compound; symmetry; system; theory; result
TiIrS4; P2/m, monoclinic; -; r2SCAN+rVV10; "first-neighbor distance r(Ir–S) 2.38 Å; first-neighbor distance r(Ti–S) 2.40 Å"
CaMg6Cu6; Immm; -; r²SCAN; "average atomic basin volume of calcium from Bader analysis 14.5 Å³; average atomic basin volume of magnesium from Bader analysis 7.8 Å³; average atomic basin volume of copper from Bader analysis 26.0 Å³"
RbMnSb; P4/nmm; 121Sb Mössbauer spectrum; r2SCAN+rVV10; "antimony isomer shift referenced to InSb 1.36 mm/s; Sb Mössbauer quadrupole coupling constant e²qQ 0.18 mm/s; electric field gradient (EFG) Vzz at antimony nuclei -0.41 ×10²¹ V/m²; EFG asymmetry (Sb) 0.00"
Mg2MnSnO6; R3; -; r2SCAN+U; "shear modulus G 109 GPa; Young's modulus 274 GPa; Poisson's ratio 0.26; calculated density 5.14 g/cc; B 189 GPa; elastic anisotropy index Aᵁ 0.03"
Ca2MnInO5; P21, monoclinic; -; r2SCAN+U; "hole effective mass along b 2.1 m0; hole effective mass along the a axis 7.6 m0"
Y6Rh5Cu; Cmmm; -; r²SCAN; "interband contribution to ε2 at 0.5 eV 98; interband contribution to ε2 at 0.75 eV 47; interband contribution to ε2 at 1 eV 27; interband contribution to ε2 at 1.25 eV 20; interband contribution to ε2 at 1.5 eV 15; interband contribution to ε2 at 2 eV 9.3"
Ba2BN2Cl; I4132, cubic; -; r²SCAN; "electric field gradient (EFG) Vzz at boron nuclei -3.40 ×10²¹ V/m²; EFG asymmetry (B) 0.02; magnitude of e²qQ/h at the B site 3.33 MHz; highest zero-field quadrupole resonance frequency of the B nuclei 1.67 MHz; electric field gradient (EFG) Vzz at nitrogen nuclei 1.37 ×10²¹ V/m²; EFG asymmetry (N) 0.90"
Mg2Ag5Ga5; C2/m, monoclinic; -; r²SCAN; "average atomic basin volume of magnesium from Bader analysis 6.1 Å³; average atomic basin volume of silver from Bader analysis 20.0 Å³; average atomic basin volume of gallium from Bader analysis 19.1 Å³"